Calculated properties

Formula & Space group & Method & Remark & Magnetization M [μB per atom] \\
\hline
rhombohedral CrTi$_{3}$S$_{8}$ & No. 166 & r2SCAN+rVV10 & the magnetic order is undecided & 0.0 \\
tetragonal LiZn$_{2}$GaS$_{4}$ & No. 121 & r2SCAN+rVV10 & - & 0.0 \\
rhombohedral CdGa$_{4}$Bi$_{4}$S & No. 160 & r2SCAN+rVV10 & - & 0.0 \\
tetragonal Ta$_{4}$Nb$_{4}$Mo & No. 139 & r²SCAN & - & 0.0 \\